Calculated properties

formula	space group	system	functional	quadrupole coupling eQVzz/h of ²⁷Al [MHz]	net spin on the atom (in its Voronoi cell) [electrons]
α-alumina	R-3c, No. 167	Pd at the Al position, charge -2, spin 1/2, about C1 symmetry, nucleus: Al with 6 O at 1.82 to 2.07 Å, 2.8 Å from the atom with the most spin	DD-PBE0 on HSE06 geometries	-3.37	-0.001
2H-aluminum nitride	-	Sc at the Al position paired with Y at the Al position, charge -1, spin 1/2, about C1 symmetry, nucleus: Al with 4 N at 1.83 to 1.91 Å, 3.13 Å from the atom with the most spin	PBEsol on HSE06 geometries	3.56	0.007